Calculated properties

1. 1T-hafnium(IV) sulfide, I_S: HSE06 distance from the I atom to its nearest neighbour, Hf (charge +1) 2.94 Å, displacement of the I atom from the lattice site (charge +1) 0.35 Å, distance from the I atom to its nearest neighbour, Hf (charge 0) 2.93 Å, displacement of the I atom from the lattice site (charge 0) 0.33 Å